Li2Cr2B4O12H3 [P1] was studied in r2SCAN+U, where its calculated density equals 3.04 g/cm³ and its energy above the convex hull of competing phases equals 118 meV/atom.

Within r²SCAN, NbLaBaO5 [P63/mmc] is found to have a ΔE_f of -3.1 eV atom⁻¹.

Within HSE06, Na2SO4 [Pnma] is found to have a theoretical smallest valence-to-conduction band separation at the same k-point of 7.22 eV.

NiCu3O6 [P21] was studied in r2SCAN+U, where its calculated density equals 6.15 g/cm³, its energy above the convex hull of competing phases equals 67 meV/atom and its density of states at the Fermi energy equals 0.11 per eV per atom.

Within r2SCAN+rVV10, Ni4MgS5 [P63/mmc] is found to have a theoretical smallest valence-to-conduction band separation at the same k-point of 1.20 eV.

Within r²SCAN, Mg2Y2O5 [Pnnm] is found to have a ΔE_f of -3.4 eV atom⁻¹.

Within r²SCAN, OsMn3Nb [P21] is found to have a calculated density of 9.25 g/cm³, an energy above the convex hull of competing phases of 126 meV/atom, an E_coh of 4.86 eV atom⁻¹ and a density of states at the Fermi energy of 0.63 per eV per atom.

Cu5InSe4 [P1] was studied in r2SCAN+rVV10, where its ΔE_f equals -0.2 eV atom⁻¹.

AuTlS2 [Cmcm] was studied in r²SCAN, where its net spin moment equals 0.0 Bohr magnetons per atom.

Cu3SnO4 [C2/m] was studied in r2SCAN+U+rVV10, where its calculated density equals 6.25 g/cm³ and its energy above the convex hull of competing phases equals 34 meV/atom.

Within r2SCAN+rVV10, BiMoS3 [P21/c] is found to have a ΔE_f of -0.6 eV atom⁻¹.

As measured, AlN (P63mc) has a density of 3.255 g/cm³ (hexagonal, 298 K) and a cohesive energy of 263.6 kcal/mol, or 5.715 eV per atom. Within r²SCAN, w-aluminum nitride is found to have a calculated density of 3.27 g/cm³ and an E_coh of 5.82 eV atom⁻¹.